Computed values

1. Nb<sub>4</sub>Mo<sub>3</sub>Ru<sub>7</sub> (P2/m), substitutional Ta impurity at the Mo site (TaMo) (8-fold site), site fraction 1/6: TASK average DOS within approximately ±0.4 eV of the Fermi level 0.566 states/eV per atom
2. Y<sub>3</sub>PtAu<sub>2</sub>In<sub>3</sub> (P31m): r²SCAN unit-cell parameter a 7.732 Å, length of lattice vector c 3.892 Å